| Compound | Symmetry | System | Functional | Remark | Result |
|---|---|---|---|---|---|
| tetragonal tungsten silicide | No. 139 | Re diffusion by exchange with a vacancy, W-site substitutional–vacancy pair, vacancy also on the W site | RPBE on r²SCAN geometries | not checked against measurements; may not be converged with the cell's size; a structure wasn't relaxed in its final electronic state | solute–vacancy binding energy (positive = attractive) 0.13 eV |
| hexagonal carborundum | No. 186 | Mo on Si's site at the C core of the basal 90° Shockley partial, 4H polytype, Burgers vector 1/3⟨1-100⟩, line along ⟨11-20⟩, glide plane (0001), core structure: glide set, with the double-period reconstruction, one defect per 12.3 Å of line | HSE06 on r²SCAN geometries | the same calculation in r2SCAN missed its lab check in Si | segregation energy to the dislocation with E$_{F}$ at VBM + 0.49 eV, sign chosen so that positive means attraction 1.18 eV; segregation energy to the dislocation with E$_{F}$ at VBM + 2.91 eV, sign chosen so that positive means attraction 2.45 eV |
| interstitial H near the interface of SiO2 on relaxed Si0.25Ge0.75(001) | - | 5.7 Å into the amorphous SiO2 from interface 2, bonded to 1 O at charge +1, bonded to 1 Si at charge -1 | DFT-HSE06 | one site in one model; its depth differs with its charge | net spin polarization N↑ − N↓ in charge state -1 0.00 μ_B; shortest interatomic distance from the H atom to a bonded neighbour, Si, charge state -1 1.496 Å; partial charge of the hydrogen atom from intrinsic atomic orbitals, charge state -1 -0.25 e |
| Ga_i in a-SiCN:H ([H] = 21 at.%) | - | averaged over the lowest-energy site in each cell | HSE06 on r²SCAN geometries | not checked against measurements; the glass is a bond-switching model; the guest binds to a flaw of the glass in some cells | E(+/3+) - E$_{VBM}$ 0.40 eV; E(0/+) - E$_{VBM}$ 2.99 eV |
| non-crystalline In–Ga–Zn oxide with [In]:[Ga]:[Zn] = 2:3:1 | - | O atom (bonded to 3 In and 1 Zn; 3.19 Å from the defect) at an O vacancy (charge 0; the missing O was bonded to 2 In and 2 Ga; nearest metals Ga at 1.7 Å, In at 1.9 Å, Ga at 2.6 Å, In at 2.7 Å and Ga at 3.6 Å) | LAK on r²SCAN geometries | such values missed their lab check; a learned potential made the glass | ¹⁷O quadrupolar coupling constant C_Q -2.33 MHz |
| amorphous Ga-Zn oxide (Ga:Zn = 1:1) | - | Ga atom (bonded to 4 O; 3.06 Å from the defect) at interstitial H (charge -1; as H on metal; nearest metals Zn at 1.6 Å, Zn at 1.8 Å, Ga at 3.1 Å, Ga at 3.1 Å and Zn at 3.3 Å) | LAK on r²SCAN geometries | such values missed their lab check; a learned potential made the glass; usually not the lowest form at this charge | ⁷¹Ga quadrupolar coupling constant C_Q -15.9 MHz |
| HfZrO4 | Pc | Al on Hf's site next to Si on Hf's site, polar orthorhombic phase, Hf and Zr in alternate (001) planes, charge -1, C1 symmetry, local vibrational mode: the 3rd highest of 3 | HSE06 at r²SCAN's lattice | its lab check passed, but had no case like this | harmonic frequency ω 856 cm^-1 |
| polar orthorhombic (Pca21) HfO2 with La on 6.25% of the cation sites and Nb on 6.25% of the cation sites | - | (001) film at -2% biaxial strain, one quasi-random Hf28La2Nb2O64 cell, uniform polarization reversal with the polar and spacer layers swapping roles | r²SCAN+rVV10 | not checked against measurements | polarization switching barrier 62.7 meV per formula unit; ΔE between final and initial polarization states, E$_{final}$ − E$_{initial}$, with dopants kept on their original sites -3.0 meV per formula unit; P$_{sp}$ (half the switching charge along c) 58.3 μC cm⁻² |
| tetragonal dititanium nitride | No. 136 | S at an interstitial site, ground-state site, S displaces host N from its site, 6-fold Ti coordination, ejected N off the lattice, S from gaseous S$_{2}$ | r²SCAN+rVV10 on rescaled r²SCAN geometries | not checked against measurements; the lowest interstitial has a host atom off its site, which may take a high barrier to reach; in the undisturbed crystal it would dissolve less, bind to vacancies more strongly and perhaps move faster | dissolution energy neglecting zero-point vibrations -0.94 eV; heat of solution with the ZPE correction calculated in r2SCAN -0.88 eV |
| decomposition of surface-bound MoO$_{2}$Br$_{2}$ to surface-bound MoOBr$_{2}$ and O on Mo(321) already carrying 10.8 O adatoms per nm² | - | A = 1.11 nm² | harmonic transition-state theory on rev-vdW-DF2 | this method missed its lab check on clean surfaces' barriers; the layer rearranges into a higher form than its reference, and a lower one may exist; the barrier may be too high, as the path starts above the reactants' lowest state; the saddle has no imaginary mode on a rigid slab; the surface itself rearranges; may be too fast, as any rise to the separated fragments isn't counted | log10(k$_{1}$/s⁻¹), forward step, T = 200 °C 0.5; log10(k$_{1}$/s⁻¹), forward step, T = 300 °C 2.6; log10(k$_{1}$/s⁻¹), forward step, T = 400 °C 4.0 |
| H_i defect in amorphous In-Ga-Zn oxide, cation ratio In:Ga:Zn = 1:1:2 | - | realization no. 3 of the 162-atom cell | HSE06 + transition-state theory with r²SCAN prefactors | a learned potential made the glass; the activation energy is too high, to judge by measurements | lg(D / cm² s⁻¹) at 100 °C for q = +1 -14.1; lg(D / cm² s⁻¹) at 200 °C for q = +1 -11.5; lg(D / cm² s⁻¹) at 300 °C for q = +1 -9.8; lg(D / cm² s⁻¹) at 400 °C for q = +1 -8.6 |
| partially Br-substituted Ge(111):H (one H per top Ge atom, 2.4 H nm⁻² exchanged for Br) | - | cell area 1.25 nm² | rev-vdW-DF2//r²SCAN+rVV10 | r2SCAN+rVV10 missed its lab check on level shifts | ΔE$_{vac}$ vs. the unmodified surface (referenced to the potential deep in the slab) 0.71 eV |